* ordered AlP<sub>0.4</sub>As<sub>0.6</sub> [R3m]: MACE-MPA-0+D3(BJ) (machine-learned potential) (remark: without LO-TO splitting) top zone-centre optical mode 436 1/cm
* Zr<sub>3</sub>Ta<sub>2</sub>C<sub>5</sub> [C2/m], Ti on the Zr site (site 2 of 2), 1 of 9 replaced: r2SCAN (remark: doubtful) N(E) within ~0.4 eV of E<sub>F</sub> 0.259 states/eV per atom
* AuIn [P4/mmm], (110)-oriented surface, 10.4 Å thick film: PBEsol average nearest-neighbor distance ⟨d<sub>NN</sub>⟩ 2.922 angstrom, geometric slab thickness excluding atomic radii 7.862 angstrom, smallest interatomic separation 2.922 angstrom
* Pd<sub>5</sub>InAs [P4/mmm], neutral In vacancy, simulation box of 28 atoms: PBE N(E) within ~0.4 eV of E<sub>F</sub> 0.337 states/eV per atom